Simulation summary

r²SCAN gives Sc6HfIn (P4/mmm, #123) a states at the Fermi level of 0.91 per eV per atom.
r²SCAN gives Y2Pd3CuGe4 (P-4m2, #115) a states at the Fermi level per eV per atom of its element (Y 4d) of 0.56, a states at the Fermi level per eV per atom of its element (Pd 4d) of 0.23, a states at the Fermi level per eV per atom of its element (Cu 3d) of 0.14, a states at the Fermi level per eV per atom of its element (Ge 4s) of 0.056 and a states at the Fermi level per eV per atom of its element (Ge 4p) of 0.37.
r²SCAN predicts that Fe4Si (I4/m, #87) (remark: elastically unstable) has an elastic constant (C16) of -92.7 GPa.
r2SCAN+rVV10 gives CaInBi (Pnma, #62) a mean Bader basin volume (Ca) of 16.2 Å³, a mean Bader basin volume (In) of 29.2 Å³ and a mean Bader basin volume (Bi) of 46.9 Å³.